At the DFT (r2SCAN) level, an H atom (neighbours Zn at 1.61 Å (which has 4 O), Ga at 1.76 Å (3 O); nearest O at 2.53 and 2.68 Å) at an O vacancy holding one H (charge -1; as H on metal; the missing O was bonded to 2 Ga and 1 Zn; nearest metals Ga at 1.4 Å, Ga at 2.1 Å, Zn at 2.6 Å, Ga at 2.9 Å and Ga at 3.1 Å) in amorphous phase of In-Ga-Zn-O with 1:2:1 cation stoichiometry (remark: such values missed their lab check, which had only other elements; a learned potential made the glass; it may ionize in a larger cell; metals trap two of the electrons, and in HSE06 such forms are almost never as stable as charge +1) shows a ²H QCC (C_Q) of 0.077 MHz and a η_Q of 0.15.
According to DFT (r2SCAN), crystalline BAs (F-43m) containing 3.12 Te_As impurities per hundred As sites (1.1×10²¹ cm⁻³) (periodic neutral impurities, r2SCAN lattice of the undoped host) (remark: the same calculation in HSE06 missed its lab check) has a relative shift in the optical (conductivity) effective mass caused by the spin–orbit interaction (undoped host, rigid-band model, matched electron concentration) of 0.0 %.
At the DFT (r2SCAN) level, the (Si(N)–Al(Si)) defect complex in beta-silicon nitride (3-coordinate N site, mean N–Si bond length 1.73 Å, spin-only moments 1 μB (charge +3) and 0 μB (charge +2), charge +3 in a higher-lying local minimum) (remark: it has rearranged away from the named sites; one charge is never the lowest (negative U); one charge would lose its carrier to a band; this method missed its lab check) shows a transition level ε(3+/2+) measured from the VBM of -0.46 eV and a transition level ε(3+/2+) measured down from the CBM of 5.45 eV.
According to hybrid DFT (HSE06), Al on Si's site next to F on O's site in α-quartz SiO2 in P3221 (in its lowest form at each charge) (remark: not checked against measurements) has a lowest principal value of the force dipole tensor at defect charge q = 0 (positive when it dilates the crystal) of 0.7 eV, a P_2 (q = 0), elastic dipole tensor eigenvalue with P_1 ≤ P_2 ≤ P_3 (positive for expansion) of 1.7 eV and a maximum eigenvalue of the elastic dipole tensor P_ij for q = 0 (positive = expansive) of 3.5 eV.
At the hybrid DFT (HSE06) level, a vacancy of W next to interstitial H in 2H-WS2 in P63/mmc (2H polytype, at the measured lattice, charge -2, Cs symmetry, local vibrational mode: the highest of 3, mainly a stretch of S-H) shows a wave number within the harmonic approximation of 2603 1/cm.
At the r2SCAN+rVV10 level, a 6-atom Fe cluster on bare rutile TiO2(110) (unreacted with the surface) (remark: this method missed its lab check; depends on the slab's thickness; the flat form isn't level) shows an energy of the non-flat (heaped or upright) geometry referenced to the flat-lying geometry of -0.30 eV.
According to rev-vdW-DF2, the surface-bound O atom on the Si-terminated ZrSi₂(021) slab (axes c < a < b, the most weakly bound atom of an adsorbed layer of 4.9 O atoms/nm² (3 per cell), with the others left on the surface, most stable site) has a perpendicular height of oxygen measured from the outermost atoms of the clean surface of 0.57 Å, a r(O–nearest Si) of 1.64 Å, a r(O–nearest Zr) of 2.06 Å, a distance d_O–O to the nearest neighbouring O of the overlayer of 2.80 Å and a net Bader charge of O of -1.36 e.
According to HSE06 on r2SCAN geometries, an O atom (bonded to 1 Ga and 2 Zn; 3.16 Å from the defect) at interstitial H (charge -1; as H on metal; nearest metals Zn at 1.6 Å, Zn at 1.8 Å, Ga at 2.9 Å, Zn at 3.2 Å and Zn at 3.3 Å) in amorphous gallium zinc oxide with an atomic Ga:Zn ratio of 1:1 (remark: such values missed their lab check; a learned potential made the glass; usually not the lowest form at this charge) has a C_Q(¹⁷O) of 4.94 MHz.
At the DFT (r2SCAN) level, Ta migration along the Ti-terminated Rh(111)/TiN(111) coincidence interface (periodic interface cell with 16:13 surface cells, 13.9° between the lattices, TiN strain -0.4% × -0.4%) (remark: this method missed its lab check; an idealized interface; metastable, as the host can rebuild around the defect) shows an energy of the Ta_Rh–v_Rh pair above the most favourable Ta configuration there of 1.29 eV.
According to RPBE//r2SCAN+rVV10, the etch step *In + *PH2 + HF(g) → *In-F + PH3(g) (HF turning PH2 into PH3; once the site has reacted with 2 HF) on bare InP(110) (1.47 nm² cell) (remark: not checked against measurements; a higher saddle may lie on the way; the saddle covers only a later part of the step; the saddle covers only part of the step) has a backward activation energy E_a,b (adsorbed products as reference) of 0.56 eV.
According to DFT (r2SCAN), a (211)-oriented surface of iron monoaluminide in Pm3̄m (16.2 Å slab, relaxed in the 1×1 cell, a cut that shares one atomic plane's atoms between the two sides, with Al outermost on one side and Fe on the other, on the side cut with Fe outermost, for the outermost Fe atom) (remark: a lower, probably false magnetic state was set aside) has a z − z_bulk (z along the outward surface normal) of -0.46 Å, an in-plane displacement from the bulk position of 2.35 Å, a Bader effective charge Q of -0.46 e and a d_min(Fe-Fe) of 2.055 Å.
According to r2SCAN+rVV10, a t-ZrO₂ (101) slab in vacuum (P42/nmc, 6 cation layers) (2 adsorbed H₂O per face per 45 Å² surface unit cell, indices based on a 3.6 × 3.6 × 5.2 Å unit cell) (remark: not checked against measurements; sensitive to the arrangement of H; the k-mesh can miss a band edge) has an IP (average of both sides) of 6.88 eV, a χ (mean of both faces) of 2.27 eV and a calculated energy band gap (counting any surface states) of 4.61 eV.
According to DFT-PBEsol, gallium-doped zinc blende Zn₀.₆₇Mg₀.₃₃O, 8.33% of cation sites, with vacancy compensation on 4.17% of cation sites (0 GPa, Zn₂₆Mg₁₆Ga₄O₄₈ quasirandom supercell, single configuration) (remark: not checked against measurements) has a relative energy with respect to the wurtzite phase of 29.9 meV per formula unit.
At the r2SCAN+rVV10 level, a surface O atom (bonded to 2 In, and to O of the adsorbate; 0.2 Å above the adsorbate-free surface's top heavy atom) beside adsorbed atomic O on clean bixbyite In₂O₃(111) surface (coverage = 0.56/nm2) (remark: a bond of the surface opens) shows a minimum bond distance r_min(O–In) of 2.15 Å, an O-In bond length (max) of 2.17 Å and an O–O(adsorbate) bond length of 1.48 Å.
According to r2SCAN+rVV10, SiHCl₃ on H-terminated Si(110), all top-layer Si dangling bonds capped by H (molecular adsorption, coverage 0.80 nm⁻²) has a Q_Bader(adsorbate), net of -0.01 e and an adsorption-induced change in vacuum level, ΔE_vac of -0.23 eV.
At the r2SCAN on r2SCAN+rVV10 geometries level, a surface O atom (bonded to H and Zn, and to B of the adsorbate; donating an H bond to O; 0.6 Å above the adsorbate-free surface's top heavy atom) beside reacted B2H6 (rearranged) on hydroxylated wz-ZnO(0001) (5.6 μ-OH nm⁻²) (coverage = 0.92/nm2) (remark: the slab has an unscreened polarization field; other products may be lower) shows a ground-state q_Bader(O) of -1.47 e and a final-state Bader charge of O, including the core-hole charge of -0.87 e.